amorphous form of InGaZnO4, Zn atom (bonded to 4 O; 3.75 Å from the defect) at an O vacancy holding one H (charge +1; as H on metal; the missing O was bonded to 2 Ga and 1 Zn; nearest metals Ga at 1.8 Å, Zn at 2.0 Å, Ga at 2.8 Å, In at 2.9 Å and In at 3.4 Å) / DFT-r2SCAN (remark: such values missed their lab check; a learned potential made the glass; includes a lasting rearrangement of the glass) / ⁶⁷Zn C_Q 17.4 MHz / EFG asymmetry parameter η 0.86